## bare (100) face of TiN vs. amorphous SiO2 with 4.1 OH per nm², initial uptake of bis(tert-butylimido)bis(dimethylamido)molybdenum after the inhibitor acetylacetone (enol) (100 Pa; a full layer wherever it stays), 10 Pa precursor partial pressure
transition-state theory on r2SCAN+rVV10 (no better than guessing on published processes) results
remark: this method missed its lab check on sticking probabilities; first steps on ideal surfaces, not a film's selectivity; one patch of a glass that a learned potential made; the slab has a lower form; this approach missed its lab check on selectivity; uptake on SiO2 may be too high; uptake on TiN(100) may be too low
log₁₀ of the uptake-rate ratio of TiN(100) to SiO2 at 150 °C: -50.5
log₁₀ of the uptake-rate ratio of TiN(100) to SiO2 at 250 °C: -43.0
log₁₀ of the uptake-rate ratio of TiN(100) to SiO2 at 350 °C: -37.9